crystal & symmetry & functional & bulk modulus [GPa] \\
\hline
In₃SbS₃ & R3c & PET-OMAD-S (machine-learned potential) & 45 \\